According to optB88-vdW, sodium lanthanum titanate (NaLaTi2O6) in P4/mmm has a calculated band gap Eg of 1.94 eV.